Computed values

Compound; Symmetry; System; Method; Result
GeSiO4; C2221; -; HSE06@PBE; computed smallest direct gap 6.142 eV
CuAu-ordered InGaSb2; P-4m2; -; DFT-PBEsol; volume 31.6 Å³/atom
MgSiO3; R32; Sn substituting for Si, 1 in 8; DFT-PBE; "lattice constant a 4.951 Å; lattice constant c 13.08 Å; mean distance from the doped site to its 6 nearest neighbours 2.063 Å; change in volume per atom 3.729 %"
NaSbO2; C2/c; (001)-oriented surface, 6.6 Å film; DFT-r2SCAN; surface energy 0.50 J/m2
BiSb3Te6; Pm; sheet, 2 layers; PBE+D3(BJ); cleavage energy 0.46 J/m2
TaNb3N4; Pmm2; -; DFT-r2SCAN; formation energy -1.34 eV/atom
CdInAlO4; R3m; -; RPBE; mean electron effective mass 0.22 m_e
GeSc2SeS3; Imm2; -; DFT-PBEsol; volume 20.6 Å³/atom